Calculated properties

β-quartz SiO$_2$, +1.5% biaxial strain parallel to (11$\bar{2}$0) by HSE06 → computed VBM–CBM gap 7.13 eV [expt.: unstrained SiO2 (quartz, P3121): band gap = 9.3 eV (single crystal, 298 K, indirect)]
B20 CoSi (P2$_1$3), -3% biaxial strain parallel to (001) by PBEsol → cell volume per atom 10.2 A^3/atom
Sr2ZrTiO6 (P4/mmm) by PBE (remark: doubtful) → m$_h$* (harmonic average over directions) 1.264 m0
InAuPdBi (F$\bar{4}$3m) by r²SCAN → cell volume per atom 21.5 A^3/atom
WNbO$_4$ (P$\bar{4}$2$_1$m) by PET-OMat-S (machine-learned potential) (remark: doubtful: it relaxed to a cell whose proportions differ from the given one's by over 8%) → Hill shear modulus 69.16 GPa, VRH Young's modulus 185.7 GPa, elastic modulus C$_{11}$ 244.8 GPa, elastic modulus C$_{12}$ 176.0 GPa, elastic modulus C$_{13}$ 160.1 GPa, elastic modulus C$_{33}$ 285.6 GPa
ErVO3 (Pm-3m) by PET-OMat-S (machine-learned potential) → frequency of the lowest Γ-point optical mode (negative values denote imaginary frequencies) -170.6 cm-1
Ga$_2$Al$_5$As$_7$ (C2) by GFN1-xTB (tight binding) → cell volume per atom 22.3 A^3/atom
NbAg (Pm$\bar{3}$m) by PBEsol → cell volume per atom 17.4 A^3/atom